DFT results

bixbyite In2O3, N–N complex (NO–NO), q = +1, point group C2 | RPBE at r2SCAN's lattice | bond length N-N (at the defect): 1.413 Å
MgO, N–N complex (NO–NO), charge +2, D2h symmetry | r2SCAN meta-GGA | bond length N-N (at the defect): 1.308 Å | net spin moment: 2 μB
GaN, Al–N complex (Al_Ga–N_i), defect charge +1, Cs point symmetry | PBEsol at r2SCAN's lattice | bond length N-N (at the defect): 1.271 Å | mean distance from Al to 4 N neighbours (for the defect's Al): 1.876 Å
rhombohedral LaAlO3 (R-3c), N–N complex (NO–NO), q = +1, point group C1 | PBEsol at r2SCAN's lattice | bond length N-N (at the defect): 1.401 Å
α-cristobalite SiO2(101) surface with 4.9 single silanol groups per nm², N atom (in C2H7Cl2HfN2; bonded to N, 2 C and Hf) of the adsorbed product of the step O-HfCl3* + Me2NNH2 → O-HfCl2(NHNMe2)* + HCl (earlier: HfCl4 binds at O-H and loses Cl as HCl), areal coverage of 0.61 per square nanometer | r2SCAN+rVV10 (remark: the product may have lower forms) | bond length N-N: 1.42 Å | bond length N-C: 1.47 Å | bond length N-Hf: 2.29 Å | height above the adsorbate-free surface's top heavy atom: 2.2 Å